Task: estimate the LAK on r2SCAN geometries result for a Ga atom (neighbours O at 1.82, 1.83, 1.85 and 1.91 Å; nearest metal In at 2.92 Å; 2.92 Å from the defect) at interstitial H (charge 0; as H on metal; nearest metals Zn at 1.7 Å, Zn at 2.7 Å, Zn at 2.8 Å, Ga at 2.9 Å and Zn at 3.0 Å) in amorphous InGaZnO4 (remark: a learned potential made the glass; this form is never the stable one in HSE06).
Answer: s-orbital spin population in the atom's PAW sphere -0.001 electrons, atomic p spin population (PAW sphere) -0.002 electrons and d spin density integrated over the atom's PAW sphere 0.000 electrons

Task: estimate the LAK on r2SCAN geometries result for an H atom (neighbours Zn at 1.77 Å (which has 4 O), In at 1.94 Å (4 O), Zn at 1.95 Å (3 O); nearest O at 2.54 and 2.61 Å) at an O vacancy holding two H (charge +1; as two H on metals; the missing O was bonded to 2 In and 2 Zn; nearest metals Zn at 2.0 Å, In at 2.0 Å, Zn at 2.2 Å, In at 2.9 Å and Ga at 3.0 Å) in a-In–Ga–Zn–O with cation ratio In:Ga:Zn = 1:1:4 (remark: a learned potential made the glass; the structure isn't a minimum in HSE06; this form is never the stable one in HSE06).
Answer: s-orbital spin population in the atom's PAW sphere 0.017 electrons

Q: What does r²SCAN give for a Ga atom (neighbours O at 1.84, 1.87, 1.90 and 1.98 Å; nearest metal In at 2.96 Å; 4.84 Å from the defect) at an O vacancy holding one H (charge 0; as H on metal; the missing O was bonded to 3 Ga; nearest metals Ga at 1.6 Å, Ga at 1.9 Å, Ga at 2.3 Å, Ga at 3.4 Å and Ga at 3.6 Å) in non-crystalline In-Ga oxide of metal composition In:Ga = 1:5 (remark: a learned potential made the glass; this form is never the stable one in HSE06)?
A: The s-orbital spin population in the atom's PAW sphere is 0.005 electrons, the atomic p spin population (PAW sphere) is 0.005 electrons and the d spin density integrated over the atom's PAW sphere is 0.005 electrons.

Q: What does LAK on r2SCAN geometries give for an O atom (neighbours Ga at 1.85 Å (which has 4 O), Zn at 1.93 Å (4 O), Zn at 1.98 Å (4 O); H at 2.18 Å; 2.18 Å from the defect) at interstitial H (charge 0; as H on metal; nearest metals Zn at 1.8 Å, Zn at 1.8 Å, Ga at 2.9 Å, Ga at 2.9 Å and Zn at 3.2 Å) in a-In–Ga–Zn–O with cation ratio In:Ga:Zn = 1:3:6 (remark: a learned potential made the glass; the structure isn't a minimum in HSE06; this form is never the stable one in HSE06)?
A: The s-orbital spin population in the atom's PAW sphere is 0.007 electrons and the atomic p spin population (PAW sphere) is 0.194 electrons.

Task: estimate the r²SCAN result for an O atom (neighbours Zn at 2.11 Å (which has 4 O), In at 2.12 Å (5 O), In at 2.15 Å (5 O), In at 2.22 Å (6 O); 3.47 Å from the defect) at an O vacancy (charge +1; the missing O was bonded to 3 In and 1 Zn; nearest metals Zn at 1.8 Å, In at 2.1 Å, In at 2.1 Å, In at 2.9 Å and In at 3.1 Å) in non-crystalline In-Zn oxide of metal composition In:Zn = 1:1 (remark: a learned potential made the glass; it may ionize in a larger cell; this form is never the stable one in HSE06).
Answer: s-orbital spin population in the atom's PAW sphere 0.005 electrons and atomic p spin population (PAW sphere) 0.047 electrons

Task: estimate the r²SCAN result for an H atom (neighbours Ga at 1.73 Å (which has 3 O), Zn at 1.83 Å (3 O), Ga at 2.13 Å (4 O); nearest O at 2.46 and 2.62 Å; H at 1.77 Å) at an O vacancy holding two H (charge +1; as two H on metals; the missing O was bonded to 2 Ga and 1 Zn; nearest metals Zn at 1.8 Å, Ga at 1.9 Å, Ga at 2.2 Å, Ga at 3.0 Å and Ga at 3.3 Å) in non-crystalline Ga-Zn oxide of metal composition Ga:Zn = 2:1 (remark: a learned potential made the glass; the structure isn't a minimum in HSE06; this form is never the stable one in HSE06).
Answer: s-orbital spin population in the atom's PAW sphere 0.118 electrons

Task: estimate the LAK on r2SCAN geometries result for an In atom (neighbours O at 2.08, 2.14, 2.19, 2.21 and 2.35 Å; nearest metal Ga at 2.98 Å; 2.35 Å from the defect) at an O vacancy (charge +1; the missing O was bonded to 1 In, 2 Ga and 1 Zn; nearest metals Ga at 1.9 Å, Zn at 2.0 Å, In at 2.3 Å, Ga at 2.5 Å and Ga at 3.1 Å) in a-In–Ga–Zn–O with cation ratio In:Ga:Zn = 1:2:1 (remark: a learned potential made the glass; this form is never the stable one in HSE06).
Answer: s-orbital spin population in the atom's PAW sphere 0.013 electrons, atomic p spin population (PAW sphere) 0.011 electrons and d spin density integrated over the atom's PAW sphere 0.004 electrons

Task: estimate the HSE06 on r2SCAN geometries result for a Ga atom (neighbours O at 1.85, 1.92, 1.93, 1.95 and 1.97 Å; nearest metal Ga at 2.84 Å; 5.08 Å from the defect) at an O vacancy (charge +1; the missing O was bonded to 4 Ga; nearest metals Ga at 1.8 Å, Ga at 2.2 Å, Ga at 2.2 Å, Ga at 2.3 Å and Ga at 3.4 Å) in amorphous form of Ga2O3 (remark: a learned potential made the glass; this form is never the stable one in HSE06).
Answer: s-orbital spin population in the atom's PAW sphere 0.003 electrons, atomic p spin population (PAW sphere) 0.003 electrons and d spin density integrated over the atom's PAW sphere 0.001 electrons

Q: What does HSE06 on r2SCAN geometries give for an O atom (neighbours Ga at 1.88 Å (which has 4 O), Zn at 1.88 Å (3 O), Zn at 2.02 Å (4 O); 3.17 Å from the defect) at an O vacancy (charge +1; the missing O was bonded to 3 In and 1 Zn; nearest metals In at 2.0 Å, Zn at 2.0 Å, In at 2.4 Å, In at 2.8 Å and Zn at 3.7 Å) in amorphous In-Ga-Zn oxide (In:Ga:Zn = 1:1:2) (remark: a learned potential made the glass; this form is never the stable one in HSE06)?
A: The s-orbital spin population in the atom's PAW sphere is 0.006 electrons and the atomic p spin population (PAW sphere) is 0.049 electrons.

Q: What does LAK on r2SCAN geometries give for a Zn atom (neighbours O at 2.08, 2.09, 2.12, 2.12 and 2.18 Å; H at 1.89 Å; nearest metal Zn at 2.82 Å; 1.89 Å from the defect) at interstitial H (charge 0; as H on metal; nearest metals Zn at 1.9 Å, Zn at 2.2 Å, Zn at 2.7 Å, Zn at 2.7 Å and Zn at 2.9 Å) in amorphous In-Zn oxide (In:Zn = 1:3) (remark: a learned potential made the glass; this form is never the stable one in HSE06)?
A: The s-orbital spin population in the atom's PAW sphere is -0.006 electrons, the atomic p spin population (PAW sphere) is 0.002 electrons and the d spin density integrated over the atom's PAW sphere is 0.035 electrons.

Q: What does r²SCAN give for an In atom (neighbours O at 2.10, 2.11, 2.18, 2.22 and 2.34 Å; nearest metal Zn at 3.01 Å; 6.63 Å from the defect) at an O vacancy (charge +1; the missing O was bonded to 2 In and 2 Zn; nearest metals Zn at 2.0 Å, In at 2.3 Å, Zn at 2.5 Å, In at 2.9 Å and Zn at 3.3 Å) in non-crystalline In-Zn oxide of metal composition In:Zn = 1:5 (remark: a learned potential made the glass; it may ionize in a larger cell; this form is never the stable one in HSE06)?
A: The s-orbital spin population in the atom's PAW sphere is 0.004 electrons, the atomic p spin population (PAW sphere) is 0.000 electrons and the d spin density integrated over the atom's PAW sphere is 0.000 electrons.

Q: What does LAK on r2SCAN geometries give for an O atom (neighbours Ga at 1.86 Å (which has 4 O), In at 2.15 Å (5 O), In at 2.18 Å (4 O); 3.04 Å from the defect) at an O vacancy (charge +1; the missing O was bonded to 2 In and 1 Ga; nearest metals Ga at 1.7 Å, In at 1.9 Å, In at 2.7 Å, Ga at 3.1 Å and Ga at 3.2 Å) in non-crystalline In-Ga oxide of metal composition In:Ga = 1:1 (remark: a learned potential made the glass; this form is never the stable one in HSE06)?
A: The s-orbital spin population in the atom's PAW sphere is 0.008 electrons and the atomic p spin population (PAW sphere) is 0.086 electrons.

Q: What does r²SCAN give for an In atom (neighbours O at 2.11, 2.13, 2.13, 2.19, 2.19 and 2.52 Å; nearest metal Zn at 3.09 Å; 3.36 Å from the defect) at interstitial H (charge 0; as H on metal; nearest metals Zn at 1.7 Å, In at 2.4 Å, Zn at 2.8 Å, In at 2.9 Å and Zn at 3.1 Å) in non-crystalline In-Zn oxide of metal composition In:Zn = 1:2 (remark: a learned potential made the glass; the structure isn't a minimum in HSE06; this form is never the stable one in HSE06)?
A: The s-orbital spin population in the atom's PAW sphere is -0.001 electrons, the atomic p spin population (PAW sphere) is -0.001 electrons and the d spin density integrated over the atom's PAW sphere is 0.001 electrons.

Q: What does r²SCAN give for an H atom (neighbours In at 1.91 Å (which has 4 O), In at 1.93 Å (5 O); nearest O at 2.64 and 2.80 Å) at an O vacancy holding one H (charge 0; as H on metal; the missing O was bonded to 3 In and 1 Ga; nearest metals Ga at 1.8 Å, In at 2.4 Å, In at 2.5 Å, In at 2.6 Å and Ga at 3.4 Å) in a-In–Ga–Zn–O with cation ratio In:Ga:Zn = 2:1:2 (remark: a learned potential made the glass; it may ionize in a larger cell; this form is never the stable one in HSE06)?
A: The s-orbital spin population in the atom's PAW sphere is 0.024 electrons.

Q: What does r²SCAN give for an In atom (neighbours O at 2.07, 2.08, 2.12 and 2.25 Å; nearest metal Ga at 2.96 Å; 2.14 Å from the defect) with the most spin in its sphere at an O vacancy (charge +1; the missing O was bonded to 2 In and 1 Ga; nearest metals Ga at 1.8 Å, In at 2.1 Å, In at 2.4 Å, In at 2.8 Å and Ga at 3.4 Å) in a-In–Ga–Zn–O with cation ratio In:Ga:Zn = 2:1:1 (remark: a learned potential made the glass; this form is never the stable one in HSE06)?
A: The s-orbital spin population in the atom's PAW sphere is 0.064 electrons, the atomic p spin population (PAW sphere) is 0.064 electrons and the d spin density integrated over the atom's PAW sphere is 0.010 electrons.

Q: What does r²SCAN give for a Ga atom (neighbours O at 1.84, 1.92, 1.98 and 2.12 Å; nearest metal Zn at 2.67 Å; 1.59 Å from the defect) at an O vacancy (charge +1; the missing O was bonded to 1 Ga and 2 Zn; nearest metals Ga at 1.6 Å, Zn at 1.6 Å, Zn at 2.5 Å, Ga at 3.3 Å and Ga at 3.3 Å) in non-crystalline Ga-Zn oxide of metal composition Ga:Zn = 1:1 (remark: a learned potential made the glass; this form is never the stable one in HSE06)?
A: The s-orbital spin population in the atom's PAW sphere is 0.065 electrons, the atomic p spin population (PAW sphere) is 0.065 electrons and the d spin density integrated over the atom's PAW sphere is 0.014 electrons.

Q: What does HSE06 on r2SCAN geometries give for an O atom (neighbours Ga at 1.83 Å (which has 4 O), In at 2.10 Å (3 O), In at 2.32 Å (5 O); 3.21 Å from the defect) at an O vacancy (charge +1; the missing O was bonded to 2 In and 1 Ga; nearest metals In at 1.5 Å, Ga at 2.6 Å, In at 2.7 Å, Zn at 3.2 Å and In at 4.7 Å) in a-In–Ga–Zn–O with cation ratio In:Ga:Zn = 4:1:1 (remark: a learned potential made the glass; this form is never the stable one in HSE06)?
A: The s-orbital spin population in the atom's PAW sphere is 0.005 electrons and the atomic p spin population (PAW sphere) is 0.055 electrons.